Q: What does HSE06 ΔSCF on r2SCAN+rVV10 geometries give for a C atom (in C4H10GaO3; bonded to 2 H, C and Ga) of the adsorbed product of the step O-GaEt2* + O3 → O-GaEt(OOOEt)* (earlier: GaEt3 binds at O-H and loses Et as C2H6) on α-cristobalite SiO2(101) with 4.9 single silanols per nm² (coverage 0.61 per nm²) (remark: its lab check passed, but had no case like this; the product may have lower forms)?
A: The C 1s binding energy (referenced to the vacuum level of the adsorbate-free surface, calibrated to one measured line) is 289.87 eV.

Task: estimate the PBEsol ΔSCF on r2SCAN+rVV10 geometries result for a C atom (bonded to 3 H and B; C-B 1.61 Å) of intact adsorbed BMe3 on Al2O3(0001) (α phase, clean surface) (0.73 nm⁻² coverage) (remark: its lab check passed, but had no case like this).
Answer: C 1s binding energy (referenced to the vacuum level of the adsorbate-free surface, calibrated to one measured line) 289.23 eV

Task: estimate the HSE06 ΔSCF on r2SCAN+rVV10 geometries result for a C atom (bonded to 3 H and Si; one of 3 alike) of intact adsorbed SiHMe3 on pristine monoclinic ZrO2(-111) (0.75 nm⁻² coverage) (remark: its lab check passed, but had no case like this; at best metastable, as a reacted form is lower).
Answer: C 1s binding energy (referenced to the vacuum level of the adsorbate-free surface, calibrated to one measured line) 289.73 eV

Task: estimate the PBEsol ΔSCF on r2SCAN+rVV10 geometries result for a C atom (bonded to 3 H and N; one of 8 alike) of intact adsorbed Hf(NMe2)4 on amorphous HfO2 with a surface fluorine density of 6.7 nm⁻² (0.84 nm⁻² coverage) (remark: its lab check passed, but had no case like this; one small patch, and a learned potential made the glass; the surface is metastable, as it has a lower form).
Answer: C 1s binding energy (referenced to the vacuum level of the adsorbate-free surface, calibrated to one measured line) 291.49 eV